Computed values

HgPbS2 (space group P-4m2) was studied in r2SCAN meta-GGA, where its lowest q = 0 optical phonon frequency ν_opt (minus sign if imaginary) equals 14.73 cm-1.
Within HSE06 hybrid DFT, CrNi5 (space group #65) (remark: doubtful) is found to have a lowest q = 0 optical phonon frequency ν_opt (minus sign if imaginary) of -287.1 cm-1.
LaPdCu2 (space group #160) was studied in r2SCAN meta-GGA, where its ΔHf equals -0.38 eV atom⁻¹.
Ga3AlSbAs3 (space group #38) was studied in DFT (PBEsol) (remark: doubtful: the gap is so narrow that the bands may be inverted), where its electron effective mass m* equals 0.04 mₑ.
Within DFT (PBEsol), HfAgGa (space group #187) is found to have a density of states within about 0.4 eV of the Fermi energy of 0.552 states/eV per atom, a G_VRH of 63.29 GPa, a polycrystalline Young's modulus (Hill) of 163.5 GPa, a C11 of 230.9 GPa, a C12 of 90.73 GPa and a C13 of 92.48 GPa.
W2Mo2GeSi7 (space group #99) was studied in MACE-MPA-0 (machine-learned potential), where its lowest q = 0 optical phonon frequency ν_opt (minus sign if imaginary) equals 74.55 cm-1.
ordered GaTe0.5S0.5 (space group #160) was studied in DFT-LDA, where its density of states within about 0.2 eV of the Fermi energy equals 0.265 states/eV per atom and its Fermi velocity averaged over the Fermi surface equals 6.983 10⁵ m/s.
Within DFT (PBEsol), Hg4CdSe4Te (space group #44) (cell parameters taken from Hg4ZnSe4Te) (remark: without LO-TO splitting) is found to have an ω_max(Γ) of 189 cm-1.